* F diffusion into the Si-terminated TaSi2(10-12) surface, F coverage 1.0 atoms/nm², from the most stable surface site to the most stable subsurface site up to 2.15 Å deep: BEEF-vdW on rescaled rev-vdW-DF2 geometries (remark: not checked against measurements) energy barrier for the entire pathway, neglecting zero-point vibrational energy 3.54 eV
* aqueous cleavage of the Si-Cl bond of Si(OSiH3)(OH)2-Cl (a cluster model of SiO2 with leftover Cl) by water, +3 explicit H2O, pure H2O, direct, no adduct: r2SCAN-D4/SMD//B3LYP-D4 (remark: this method missed its lab check) ΔG‡ at 25 °C (maximum rise in G from the reactants or any prior minimum) 39.5 kJ/mol, common logarithm of the transition-state theory (TST) rate per bond per second in pure water at 25 °C 5.9
* amorphous In-Ga-Zn oxide (In:Ga:Zn = 2:1:1), defect-free, quenched sample 3: r2SCAN ΔSCF (remark: such values missed their lab check; a learned potential made the glass) change in the mean O 1s − In 3d binding energy difference relative to crystalline In2O3 0.00 eV, Δ[EB(O 1s) − EB(Ga 2p)] (mean binding energies, relative to crystalline β-Ga2O3) -0.44 eV, change in the mean O 1s − Zn 2p binding energy difference relative to crystalline ZnO -0.56 eV
* CH3 adsorbed on the (010) surface of ScSi with mixed Sc/Si termination (lattice parameters c < a < b): detailed balance with unit sticking on optB88-vdW//rev-vdW-DF2 (remark: the same calculation in rev-vdW-DF2 missed its lab check on binding energies; the program warned about an electronic state) log10 of the desorption rate constant in s⁻¹ at 200 °C -8.2, log10 of the desorption rate constant in s⁻¹ at 300 °C -4.0, log10 of the desorption rate constant in s⁻¹ at 400 °C -1.1
* neutral Co atom interacting with a neutral Se atom in vacuum, lowest state found, φ defined by V(r) = (Z_1Z_2e²/4πε_0r)φ(r): scalar-relativistic r2SCAN (remark: not checked against measurements; r2SCAN's free Co atom has a configuration that isn't the lowest in CCSD(T)) screening function Φ(R = 0.9 Å) 0.0113, screening function Φ(R = 1 Å) 0.00746, screening function Φ(R = 1.1 Å) 0.00493, screening function Φ(R = 1.2 Å) 0.00326, screening function Φ(R = 1.3 Å) 0.00209, screening function Φ(R = 1.4 Å) 0.00124
* InGaZnO4 quenched into the amorphous state at 270 K ps⁻¹, Ga atom (bonded to 4 O at 1.78 to 1.92 Å), quenched sample no. 1, free of defects: r2SCAN with semicore states (remark: such values missed their lab check; a learned potential made the glass; the sign means little, as η is near 1) ⁷¹Ga quadrupole coupling constant (C_Q) -19.6 MHz
* θ-Al2O3 [C2/m], vacancy of O, charge +1, spin 1/2, on the O site with 3 Al at a mean 1.83 Å, about Cs symmetry, nucleus: O with 3 Al at 1.76 to 1.89 Å, 3.45 Å from the atom with the most spin, mean of 2 alike: DD-PBE0 on HSE06 geometries (remark: this charge is never the stable one) ¹⁷O isotropic hyperfine coupling constant -10.1 MHz, b(¹⁷O) in A∥ = a + 2b -2.12 MHz, nuclear quadrupole coupling constant of ¹⁷O 3.49 MHz, local spin population from Voronoi analysis 0.017 electrons
* substitutional N at the O site in a-InGaZnO with In:Ga:Zn = 2:3:1, in place of an O atom that was bonded to two Ga (1.95, 2.12 Å) and two In (2.13, 2.30 Å): HISS (remark: a learned potential made the glass; not checked against measurements, and a related check on crystals missed; one site in one model) ΔE for filling V_O with ½N2 (q = 0 → -1, EF = E_CBM, negative if favorable) -1.08 eV, ΔE for filling V_O with ½N2 (q = +2 → -1, EF = E_CBM, negative if favorable) -2.32 eV
* amorphous SiO2 surface bearing 4.1 OH groups per nm², reaction O-H* + MoCl5 → O-MoCl4* + HCl at a full inhibitor layer of trimethoxy(phenyl)silane (bound by SiPh(OMe)3 + H* → SiC8H11O2* + CH4O; 2.1 per nm²), cell footprint 1.45 nm², gas pressure set to 10 Pa: transition-state theory on optB88-vdW//r2SCAN+rVV10 (remark: not checked against measurements; an unconfirmed saddle; one patch of a glass that a learned potential made; the slab has a lower form; with estimated vibrations) log10(r_net / s⁻¹) per site at 250 °C, competing reactions neglected -1.5, log10(r_net / s⁻¹) per site at 400 °C, competing reactions neglected -1.4, log10(r_net / s⁻¹) per site at 550 °C, competing reactions neglected -1.3
* wurtzite AlN with Zr on 12.5% of the cation sites and compensating vacancies on 4.17% of the cation sites, stress-free, one quasi-random Al40Zr6N48 cell: HSE longitudinal acoustic velocity along c (open circuit) 9.24 km/s
* gas-phase reaction Sb(OiPr)3 → Sb(OH)(OiPr)2 + propene: CCSD(T)//PBE0-D3(BJ) (remark: not checked against measurements) one-step enthalpic barrier at 298 K 246.3 kJ/mol
* cleavage of hydrogen from surface-bound SiHI3, with SiI3 and H both staying adsorbed, on tetragonal MoSi2(112) terminated by silicon: harmonic transition-state theory on rev-vdW-DF2 (remark: this method missed its lab check on barriers; further bonds break past the saddle) base-10 logarithm of the per-site reverse rate constant in s⁻¹ at 300 °C and unit coverages 0.5, log10 of the reaction probability per incident gas molecule at 300 °C 0.0
* an isolated pair of neutral C and Na atoms, lowest electronic state found, relative to the separate atoms: scalar-relativistic r2SCAN (remark: not checked against measurements) interaction potential at an internuclear distance of 0.07 Å 8665.4 eV, interaction potential at an internuclear distance of 0.1 Å 5171.2 eV, interaction potential at an internuclear distance of 0.125 Å 3632.3 eV, interaction potential at an internuclear distance of 0.15 Å 2670.6 eV, interaction potential at an internuclear distance of 0.2 Å 1599.7 eV, interaction potential at an internuclear distance of 0.25 Å 1062.6 eV
* normal Hf-O bond near the interface of a-HfO2 on a-InGaZn4O7, 0.9 Å into the amorphous HfO2 from interface 1, total charge 0, reaction: Hf-O + H2 → Hf-H + H-O: RPBE (remark: one path at one site in one model; the reactants have a lower arrangement; not checked against measurements) ΔE‡ (forward) 0.26 eV, ΔE = E_final − E_initial -0.53 eV
* diamond-cubic germanium, N–Si complex (NGe–SiGe), total spin moment of 0 μB in the +1 charge state and 1 μB in the 0 charge state: r²SCAN (remark: one charge would lose its carrier to a band) offset ΔQ of the potential energy curve minima for charge states +1 and 0 5.67 amu^½ Å, maximum displacement of any atom between the q = +1 and q = 0 geometries 0.55 Å
* polar orthorhombic (Pca21) ZrO2 with Si on 6.25% of the cation sites and uncompensated vacancies on 1.56% of the O sites, stress-free, one quasi-random Zr30Si2O63 cell, uniform polarization reversal through the tetragonal structure: LDA (remark: not checked against measurements) energy barrier to polarisation reversal, ΔEb 27.7 meV per formula unit, energy of the switched state referenced to the as-built state, dopants staying on the same sites 22.8 meV per formula unit, half the switched polarization along c 47.7 μC cm⁻²
* wet-etch step in which aqueous HF2⁻ breaks the Ge-O bond of the SiGe oxide model Ge(OH)2F-OSiH3, explicit solvation by 3 further H2O, 1 mol dm⁻³ etchant, by an associative mechanism: ωB97M-V/C-PCM//B3LYP-D4 (remark: this method missed its lab check) ΔG of the reactant complex vs. separated reactants (25 °C) 9.0 kJ/mol, free energy of the Ge–F bond-forming transition state TS1 relative to the isolated reactants at 25 °C 8.9 kJ/mol, relative Gibbs energy of intermediate 1 (adduct, 25 °C, separated reactants = 0) -21.9 kJ/mol, Gibbs free energy of TS2 (Ge–F bond formation with H transfer) relative to the separated reactants at 25 °C 13.9 kJ/mol, G_rel of intermediate 2 (adduct, 25 °C, reference: reactants at infinite separation) -1.0 kJ/mol, ΔG(separated reactants → adduct IM3) at 25 °C -16.2 kJ/mol
* non-crystalline In–Ga–Zn oxide with [In]:[Ga]:[Zn] = 1:1:4, O atom (bonded to 1 Ga and 3 Zn; 3.57 Å from the defect) at interstitial H (charge -1; as H on metal; nearest metals Zn at 1.6 Å, Zn at 1.9 Å, Zn at 2.6 Å, Zn at 2.8 Å and Zn at 2.9 Å): LAK on r2SCAN geometries (remark: such values missed their lab check; a learned potential made the glass; usually not the lowest form at this charge; includes a lasting rearrangement of the glass; the sign means little, as η is near 1) C_Q(¹⁷O) -1.76 MHz
* bare wurtzite ZnO(10-10), reaction Zn(HCOO)* + HCOOH(g) → Zn(HCOO)2* + H* (on O) at a top Zn atom (originally bonded to 3 O), 1.34 nm² cell: RPBE//r2SCAN+rVV10 (remark: not checked against measurements; a state may be metastable) ΔE_uptake of the ligand -0.73 eV
* gas-phase dissociative electron attachment e⁻ + Si(OMe) → Si⁻ + OCH3: CCSD(T)//ωB97X-D3(BJ) (remark: not checked against measurements) reaction threshold energy from thermochemistry at 0 K 3.14 eV
* cubic gallium antimonide, Mn at the Ga position (MnGa): HSE (remark: an unsure finite-size correction; spin-orbit coupling matters here, and is left out; may be too deep; less sure for a partly filled d or f shell; this method missed its lab check) transition level ε(0/-1) measured from the VBM 0.10 eV, transition level ε(0/-1) measured down from the CBM 0.78 eV
* amorphous Ga-Zn-O with Ga:Zn = 1:5, O atom (bonded to 1 Ga and 3 Zn at 1.89 to 2.06 Å), quenched sample no. 2, free of defects: HSE06 on r2SCAN geometries (remark: such values missed their lab check; a learned potential made the glass) C_Q(¹⁷O) 2.28 MHz
* bond cleavage in Mo(NH)I2* yielding MoNI2* and H* on the Mo/N-terminated (001) facet of β-phase Mo2N: harmonic transition-state theory on r2SCAN+rVV10//rev-vdW-DF2 (remark: the same calculation in rev-vdW-DF2 missed its lab check on barriers) base-10 logarithm of the per-site reverse rate constant in s⁻¹ at 300 °C and unit coverages 2.0
* 4H-silicon carbide, Sn at the C position (SnC), 2b site, CN = 4 (Si), d_avg = 1.88 Å: r²SCAN minimum Sn–Si interatomic distance in charge state +1 2.29 Å, displacement of Sn from the lattice site in charge state +1 0.03 Å, minimum Sn–Si interatomic distance in charge state 0 2.28 Å, displacement of Sn from the lattice site in charge state 0 0.01 Å
* Mo_W in the outermost atomic layer of W(100): RPBE on rescaled rev-vdW-DF2 geometries (remark: the same calculation in rev-vdW-DF2 missed its lab check on pure metals) reaction energy ΔE for host + Mo(s) → Mo-substituted host + W(s) -0.41 eV, segregation energy E_seg with respect to the same type of site at a depth of 4.6 Å (negative if this site is favoured) -0.37 eV
* ruthenium [P63/mmc, No. 194], unsupported nanowire of diameter 0.86 nm with its axis along [10-10], made, 20 atoms in one repeat length: PBEsol on rescaled r2SCAN geometries (remark: functionals differ widely on its moments) max. site magnetic moment 0.35 Bohr magnetons, minimum local magnetic moment (negative if antiparallel to the largest) 0.02 Bohr magnetons, net total of the atom-resolved magnetic moments (20-atom cell) 2.60 Bohr magnetons
* wurtzite-phase AlN(0001) layer between two platinum (110) contacts held at the same potential, 8 cation planes in the film, lattice mismatch taken up by straining the fcc platinum, sharp-interface monodomain model: PBEsol with a finer k-mesh on r2SCAN+rVV10 geometries (remark: the same calculation in r2SCAN+rVV10 missed its lab check; an electrode reconstructed; includes any change in the interface's bonding) switching-induced shift of the electron injection barrier (P away from minus toward the electrode) 0.12 eV
* bare Ir(111) surface, O atom (bonded to C, and to Ir of the surface) of intact adsorbed acetic acid, coverage 0.98 × 10¹⁴ cm⁻²: RPBE ΔSCF on r2SCAN+rVV10 geometries O 1s core-electron binding energy (CEBE) from EF on a scale anchored to one measured line 532.06 eV
* gaseous pyrazine: PBE0-D3(BJ)//ωB97X-D3(BJ) (remark: this method's mean absolute error is over its lab check's limit; more diffuse functions might bind the anion more; the ion is at best metastable) electron affinity (adiabatic) 0.05 eV
* amorphous In-Ga oxide (In:Ga = 1:2), O atom (neighbours Ga at 1.82 Å (which has 3 O), In at 2.13 Å (6 O), In at 2.13 Å (5 O); 2.86 Å from the defect) at an O vacancy (charge +1; the missing O was bonded to 2 In and 1 Ga; nearest metals Ga at 1.7 Å, In at 2.0 Å, In at 2.3 Å, Ga at 3.4 Å and Ga at 3.4 Å): LAK on r2SCAN geometries (remark: not checked against measurements; a learned potential made the glass; this form is never the stable one in HSE06) isotropic hyperfine interaction constant of the ¹⁷O nucleus -57.9 MHz, ¹⁷O hyperfine principal value (smallest in magnitude) -46.4 MHz, principal value of A(¹⁷O) with the second-largest magnitude -46.8 MHz, largest-magnitude principal component of the oxygen-17 hyperfine interaction -80.5 MHz
* BCl2(OH2)⁺ → BCl(OH2)⁺ + Cl (gas phase): ωB97M-V//ωB97X-D3(BJ) (remark: not checked against measurements) 0 K dissociation energy 5.46 eV
* Si dangling bond bonded to two Si atoms and one Ge atom near the SiO2/strained Si0.75Ge0.25(110) interface, Si0.75Ge0.25 at the in-plane lattice constant of Si, 0.8 Å into the Si0.75Ge0.25 from interface 2, total charge 0, reaction: Si• + H2 → Si-H + H: r²SCAN (remark: one path at one site in one model; the released atom ends up bonded, not free; only H's modes are counted; the same calculation in HSE06 missed its lab check) zero-point energy contribution to the forward reaction barrier for hydrogen (¹H) -0.099 eV, zero-point energy contribution to the forward reaction barrier for deuterium -0.070 eV, ΔZPE‡_rev (H) -0.144 eV, zero-point energy correction to the reverse barrier for deuterium -0.102 eV, zero-point energy of the products minus that of the reactants, with hydrogen 0.045 eV, ΔE_ZPE (reaction, D) 0.032 eV